Calculated properties

otherwise clean InP(110), reaction CH3* → CH2* + H* (decomposition of an adsorbed fragment; the group's H moves to a surface P atom that is three or more bonds from its site, and its C atom bonds to a surface In atom that is two bonds from its site) at two bonded surface atoms (In-CH3 and P-H), 1.47 nm² cell
functional: r²SCAN+rVV10
net Bader charge of the reacting In atom at the saddle point: 0.98 e
net Bader charge of the reacting P atom at the saddle point: -0.73 e
net Bader charge of the reacting C atom at the saddle point: -0.69 e
net Bader charge of the reacting H atom at the saddle point: 0.11 e